Calculated properties

compound, case, functional, remark, result
"hydroxylated monoclinic HfO2(-111) surface (2.3 terminal OH/nm², 2.3 bridging OH/nm²)", "F atom (bonded to H, and to Hf of the surface; donating an H bond to O) of intact adsorbed HF, coverage 0.76 × 10¹⁴ cm⁻²", r2SCAN ΔSCF on r2SCAN+rVV10 geometries, "its lab check passed, but had no case like this; at best metastable, as a reacted form is lower", "F 1s binding energy (referenced to the vacuum level of the adsorbate-free surface, calibrated to one measured line) 691.72 eV"
bare (110) face of NiAl, "F atom (bonded to Si, and to Al of the surface) of intact adsorbed SiMe3F, coverage 1.08 × 10¹⁴ cm⁻²", PBEsol ΔSCF on r2SCAN+rVV10 geometries, "its lab check passed, but had no case like this; the hole is probably overscreened in this small cell", F 1s core-level binding energy relative to EF (calibrated against one experimental peak) 686.86 eV
pristine am-InGaZnO4 surface, "F atom (bonded to C; F-C 1.39 Å) of intact adsorbed hexafluorobutadiene, coverage 0.86 × 10¹⁴ cm⁻²", r2SCAN ΔSCF on r2SCAN+rVV10 geometries, "its lab check passed, but had no case like this; one small patch, and a learned potential made the glass; a bond of the surface opens", "F 1s binding energy (referenced to the vacuum level of the adsorbate-free surface, calibrated to one measured line) 691.46 eV"
amorphous Al2O3 with 7.2 F per nm², "surface F atom (bonded to Al; accepting an H bond from Br; 0.4 Å above the adsorbate-free surface's top heavy atom) beside intact adsorbed HBr, coverage 0.90 per nm²", r2SCAN ΔSCF on r2SCAN+rVV10 geometries, "its lab check passed, but had no case like this; one small patch, and a learned potential made the glass; the surface is metastable, as it has a lower form; a bond of the surface opens", "F 1s binding energy (referenced to the vacuum level of the adsorbate-free surface, calibrated to one measured line) 691.84 eV"
Mo(110)-(2×1) with 0.5 ML of O in threefold hollow sites, "F atom (in C5HF6O2; bonded to C; one of 6 alike) of reacted hexafluoroacetylacetone (enol) (split into C5HF6O2 (on Mo) and H (on O)), coverage 0.89 × 10¹⁴ cm⁻²", RPBE ΔSCF on r2SCAN+rVV10 geometries, "its lab check passed, but had no case like this; other products may be lower", F 1s core-level binding energy relative to EF (calibrated against one experimental peak) 686.89 eV
β-Si3N4(0001) termination carrying 6.0 NH2 + 6.0 NH per nm², "F atom (in F2Si; bonded to Si; one of 2 alike) of reacted SiF2 (turned into F2H2NSi (with NH2 from the slab, on Si)), coverage 0.67 × 10¹⁴ cm⁻²", PBEsol ΔSCF on r2SCAN+rVV10 geometries, "its lab check passed, but had no case like this; other products may be lower", "F 1s binding energy (referenced to the vacuum level of the adsorbate-free surface, calibrated to one measured line) 690.14 eV"
p(2×2) asymmetric-dimer reconstruction of clean Si(100), "F atom (bonded to Si of the surface) of reacted HF (split into F (on Si) and H (on Si)), coverage 0.85 × 10¹⁴ cm⁻²", r2SCAN ΔSCF on r2SCAN+rVV10 geometries, other products may be lower, "F 1s binding energy (referenced to the vacuum level of the adsorbate-free surface, calibrated to one measured line) 690.64 eV"
pristine CoSi2(111) terminated by a complete Si–Co–Si triple layer, "F atom (bonded to Si of the surface) of reacted CF3 (split into CF2 (on Co and Si) and F (on Si)), coverage 0.91 × 10¹⁴ cm⁻²", RPBE ΔSCF on r2SCAN+rVV10 geometries, "its lab check passed, but had no case like this; other products may be lower", F 1s core-level binding energy relative to EF (calibrated against one experimental peak) 684.55 eV
amorphous SiO2 with 4.1 OH per nm², "F atom (in a molecule with no bond to the surface; bonded to C; F-C 1.36 Å; one of 2 alike) of intact adsorbed hexafluorobutadiene, coverage 0.69 per nm²", PBEsol ΔSCF on r2SCAN+rVV10 geometries, "its lab check passed, but had no case like this; one small patch, and a learned potential made the glass; the surface is metastable, as it has a lower form", "F 1s binding energy (referenced to the vacuum level of the adsorbate-free surface, calibrated to one measured line) 692.97 eV"
pristine W(110), "F atom (bonded to 2 W of the surface; one of 2 alike) of reacted XeF2 (split into Xe (on W) and 2 × F (on W)), coverage 0.88 × 10¹⁴ cm⁻²", PBEsol ΔSCF on r2SCAN+rVV10 geometries, "its lab check passed, but had no case like this; other products may be lower", F 1s core-level binding energy relative to EF (calibrated against one experimental peak) 684.50 eV
pristine Ru(0001), "F atom (in F5Mo; bonded to Mo, and to Ru of the surface; F-Mo 1.98 Å, F-surface Ru 2.17 Å; one of 2 alike) of the adsorbed product of the step MoF6 → MoF5* + F*, coverage 0.99 × 10¹⁴ cm⁻²", r2SCAN ΔSCF on r2SCAN+rVV10 geometries, "its lab check passed, but had no case like this; the product may have lower forms", F 1s core-level binding energy relative to EF (calibrated against one experimental peak) 684.08 eV
bare (100) face of TiN, "F atom (bonded to Si, and to Ti of the surface; one of 4 alike) of intact adsorbed SiF4, coverage 0.86 × 10¹⁴ cm⁻²", PBEsol ΔSCF on r2SCAN+rVV10 geometries, "its lab check passed, but had no case like this", F 1s core-level binding energy relative to EF (calibrated against one experimental peak) 686.91 eV